Calculated properties

formula & case & functional & remark & defect formation energy of the additional H, from H$_{2}$ at 0 K, without corrections [eV] \\
\hline
short-circuited Pt(111)/wurtzite Al$_{0.67}$Sc$_{0.33}$N(0001)/Pt(111) capacitor & 8 cation planes thick, ordered alloy with zigzag chains of the rarer cation, fcc Pt strained to fit the film, abrupt single-domain model, polarized from bottom to top, with one added H atom in the layer of cation plane 4 from the bottom, one per 55 Å², neutral cell & LDA on r2SCAN+rVV10 geometries & not checked against measurements & 0.30 \\